Simulation summary

BLYP gives Al2 Ga1 In1 N4 in P1 (remark: doubtful: it includes the strain energy of another functional's geometry) an E_mix (ref. GaAlN2 and InAlN2, both Cm) of 16.20 meV per atom.